DFT results

Li2Mg(CO3)2 (P-1) by r²SCAN → volume 9 A^3/atom